First-principles data

Task: estimate the r²SCAN+rVV10 result for Hf₃TiAl₂C₂ in P-6m2, no. 187.
Answer: density of states within about 0.4 eV of the Fermi level 0.309 states/eV per atom

Task: estimate the PBEsol result for OsSe₂ in Pa-3, no. 205 (-3.6% isotropic strain within the (001) plane).
Answer: density of states within about 0.4 eV of the Fermi level 0.079 states/eV per atom and mean in-plane stress, positive in tension -17.99 GPa

Task: estimate the PBEsol result for Ru₂Si in Pnma, no. 62 (+1% isotropic strain within the (100) plane).
Answer: density of states within about 0.4 eV of the Fermi level 0.794 states/eV per atom, energy relative to the unstrained cell 4.075 meV/atom and mean in-plane stress, positive in tension 4.962 GPa

Q: What does RPBE give for CoCuRh₄O₈ in F-43m, no. 216 (remark: doubtful)?
A: The density of states within about 0.4 eV of the Fermi level is 0.403 states/eV per atom and the spin polarisation near the Fermi level is -18.60 %.

Q: What does r2SCAN give for MnP-type IrSi in Pnma?
A: The density of states within about 0.4 eV of the Fermi level is 0.361 states/eV per atom.

Task: estimate the PBEsol result for Ta₃Nb₃V₂N₈ in P3m1, no. 156 (-0.8% isotropic strain within the (0001) plane).
Answer: density of states within about 0.4 eV of the Fermi level 0.126 states/eV per atom, energy relative to the unstrained cell 3.372 meV/atom and mean in-plane stress, positive in tension -6.474 GPa

Q: What does LDA give for Hf₃MoN₄ in Pmn2₁, no. 31 ([001] axis strained uniaxially by +1.6%)?
A: The density of states within about 0.4 eV of the Fermi level is 0.391 states/eV per atom, the energy relative to the unstrained cell is 3.993 meV/atom and the uniaxial stress, positive in tension is 7.241 GPa.

Q: What does AM05 give for CoPtSi₂ in Pm, no. 6?
A: The density of states within about 0.4 eV of the Fermi level is 0.262 states/eV per atom.

Task: estimate the PBEsol result for LiFeSbO₄ in Pnma, no. 62 (remark: not the ground state).
Answer: density of states within about 0.4 eV of the Fermi level 0.360 states/eV per atom, spin polarisation near the Fermi level -74.04 % and largest spin moment on one atom 3.715 μB

Q: What does PBEsol give for simple cubic Ge?
A: The density of states within about 0.4 eV of the Fermi level is 0.480 states/eV per atom.

Q: What does LDA give for TiNiCo₂Si₂ in P2₁/c, no. 14?
A: The density of states within about 0.4 eV of the Fermi level is 0.755 states/eV per atom.

Q: What does BLYP give for Ca3AsBiO7 in I4mm?
A: The density of states within about 0.4 eV of the Fermi level is 0.119 states/eV per atom.

Task: estimate the PBE result for MoReS₃Se in Pm, no. 6 (+2% isotropic strain within the (001) plane).
Answer: density of states within about 0.4 eV of the Fermi level 0.446 states/eV per atom

Q: What does LDA give for TaCo₄Al in P-3m1, no. 164 ((11-20)-layered antiferromagnetic order)?
A: The density of states within about 0.4 eV of the Fermi level is 1.271 states/eV per atom, the spin polarisation near the Fermi level is -11.99 % and the largest spin moment on one atom is 0.813 μB.

Q: What does r2SCAN give for TaWO₄ in Pmn2₁, no. 31?
A: The density of states within about 0.4 eV of the Fermi level is 0.352 states/eV per atom.

Q: What does revPBE+SOC give for TiTaNbCo₉ in P4mm, no. 99 (+2.4% isotropic strain within the (001) plane)?
A: The density of states within about 0.4 eV of the Fermi level is 1.160 states/eV per atom.

Q: What does PBEsol give for Hf₆ZrTaN₈ in Fmm2, no. 42 (+2% isotropic strain within the (100) plane)?
A: The density of states within about 0.4 eV of the Fermi level is 0.288 states/eV per atom, the energy relative to the unstrained cell is 16.86 meV/atom and the mean in-plane stress, positive in tension is 11.75 GPa.

Task: estimate the PBE result for CoAu₃Cu₂Sn₆ in P-3m1, no. 164.
Answer: density of states within about 0.4 eV of the Fermi level 0.442 states/eV per atom

Q: What does WC give for H2MnFeO4 in Pmc21 (at 2 GPa)?
A: The density of states within about 0.4 eV of the Fermi level is 0.302 states/eV per atom, the spin polarisation near the Fermi level is -96.01 % and the largest spin moment on one atom is 3.689 μB.

Task: estimate the r2SCAN result for Ru₂Al₉ in P2₁/c, no. 14 (at a pressure of 6 GPa).
Answer: density of states within about 0.4 eV of the Fermi level 0.351 states/eV per atom

Q: What does PBEsol give for VCr₇N₈ in P3m1, no. 156?
A: The density of states within about 0.4 eV of the Fermi level is 0.641 states/eV per atom.

Q: What does r2SCAN give for Ni₅AgIn₆ in Pmmm, no. 47 (+4.5% shear deformation between [100] and [010])?
A: The density of states within about 0.4 eV of the Fermi level is 0.500 states/eV per atom.

Task: estimate the PBE result for TiTa₅C₆ in P-3m1, no. 164.
Answer: density of states within about 0.4 eV of the Fermi level 0.314 states/eV per atom

Q: What does PW91 give for LaMnZn₂ in P4/mmm, no. 123 ((001)-layered antiferromagnetic order)?
A: The density of states within about 0.4 eV of the Fermi level is 0.787 states/eV per atom and the largest spin moment on one atom is 3.402 μB.